First-principles data

HSE06 ΔSCF on r²SCAN+rVV10 geometries gives a Hf atom (in C7H11HfN; bonded to N and 5 C, and to 4 O of the surface) of the adsorbed product of the step O-H* + O-Hf(C5H5)(NMe2)2* → (O)2Hf(C5H5)(NMe2)* + HNMe2 (earlier: HfCp(NMe2)3 binds at O-H and loses NMe2 as HNMe2) on hydroxylated monoclinic HfO2(-111), with 2.3 terminal OH and 2.3 bridging OH per nm² (coverage 0.76 per nm²) (remark: its lab check passed, but had no case like this; the product may have lower forms; less sure for a transition metal in a compound) a Hf 4f7/2 binding energy shift relative to the substrate peak of -0.54 eV. PBEsol ΔSCF on r²SCAN+rVV10 geometries gives a Hf atom (in C3H11HfO6Ti; bonded to 4 O, and to 2 O of the surface) of the adsorbed product of the step Hf-O-H* + Ti(OMe)4 → Hf-O-Ti(OMe)3* + MeOH (earlier: HfCl4 binds at O-H and loses Cl as HCl, then H2O replaces the grafted group's Cl with OH, releasing HCl (three times)) on (101) face of alpha-cristobalite SiO<sub>2</sub> carrying 4.9 hydroxyls per square nanometre as single silanols (coverage 0.61 per nm²) (remark: not checked against measurements; the product may have lower forms; less sure for a transition metal in a compound) a Hf 4f7/2 binding energy shift relative to Hf bonded to 4 Cl in gas-phase HfCl<sub>4</sub> of -1.81 eV.